DFT results

According to HSE06, hexagonal ZrTiSi (zirconium titanium silicide) in P-62m, hexagonal has a density of states N(E) averaged over approximately E_F ± 0.2 eV of 0.406 states/eV per atom.

At the r2SCAN level, HfTa2C2 in C2/m shows a unit-cell edge length a of 5.392 Å, a cell parameter along the b axis of 9.837 Å, a c lattice constant of 3.209 Å, a volumetric mass density of 13.70 g cm⁻³, a mean nearest-neighbour (NN) spacing of 2.198 Å and a Ta–neighbour distance averaged over the 4 closest atoms of 2.176 Å.

According to PBEsol on HSE06 bands with spin–orbit coupling, tetragonal ordered Ge0.5Si0.5C in P-4m2, tetragonal (at 10 GPa) has a μ_e,∥c (300 K) of 2490 cm2/V·s.

According to SCAN+rVV10, orthorhombic Be4CdS2Se3 in Imm2, orthorhombic (+3% uniaxial strain along [010], other dimensions held) has an energy difference ΔE with respect to the unstrained lattice of 6.644 meV per atom and a uniaxial stress σ (positive in tension) of 4.017 GPa.

According to HSE06, cubic LiBeSb (lithium beryllium antimonide) in F-43m, cubic (remark: doubtful: it includes the strain energy of another functional's geometry) has a ΔE_f of -0.24 eV per atom.

At the r2SCAN level, monoclinic ordered In0.75Ga0.25As0.75Sb0.25 in Pm, monoclinic (-0.75% uniaxial strain along [001]) shows an energy difference ΔE with respect to the unstrained lattice of 0.401 meV per atom and a uniaxial stress σ (positive in tension) of -0.596 GPa.

At the HISS level, monoclinic MoSnPt2Se8 (molybdenum tin platinum selenide) in P2/m, monoclinic shows a calculated energy band gap of 0.00 eV.

At the r2SCAN level, orthorhombic ordered Ta0.5Nb0.5B2 in Pmmm, orthorhombic (1 + 1 superlattice) shows an average volume per atom of 9.2 Å³ per atom.

At the r2SCAN level, tetragonal Al4GeSb2Te in I-42m, tetragonal shows a calculated energy band gap of 1.33 eV.

According to MACE-MPA-0+D3(BJ) (machine-learned potential), rhombohedral Lu2ScBiO6 (lutetium scandium bismuth oxide) in R3, rhombohedral (remark: without LO-TO splitting) has a highest optical phonon frequency at Γ of 600 cm-1.

At the MACE-MPA-0 (machine-learned potential) level, trigonal HfMoInN (hafnium molybdenum indium nitride) in P-3m1, trigonal shows a ΔE_f of -0.53 eV per atom.

At the PBEsol+DMFT level, rhombohedral VLi3S3Se in R3m, rhombohedral shows a max. long-lived d moment (PM state) of 0.000 μB and a largest instantaneous d-shell moment m_inst of 1.695 μB.

According to r2SCAN, trigonal AlSbO4 in P3_121, trigonal (on the lattice of AlAsO4) (remark: without LO-TO splitting) has a highest optical phonon frequency at Γ of 944 cm-1.

According to r2SCAN+rVV10, trigonal ordered ZrSSe0.5Te0.5 in P3m1, trigonal has an average volume per atom of 25.5 Å³ per atom.

According to LDA, tetragonal LaSi2NbO8 in I-4m2, tetragonal has an average volume per atom of 11.5 Å³ per atom.

At the vdW-DF2 level, TiZn2Ga in P4/mmm shows an average volume per atom of 16.4 Å³ per atom.